Ru(tmm)(CO) adsorbed on Ru(10-11), tmm: trimethylenemethane
functional: rev-vdW-DF2
remark: this method missed its lab check
E_f (vs. Ru(s), CH₄(g), H₂O(g), H₂(g)): 3.60 eV

substitutional nitrogen impurity (N_O) in an amorphous oxide of In and Zn in the atomic ratio 1:1, O site with nearest neighbors before doping at 1.93, 1.95, 2.18 Å (Zn) and 2.05 Å (In), EC − EF = 0, energies referred to ½N₂ and ½O₂
functional: HSE06
remark: a learned potential made the glass; not checked against measurements, and a related check on crystals missed; a single hole may be bound too weakly; one site in one model
formation energy at charge 0: 4.83 eV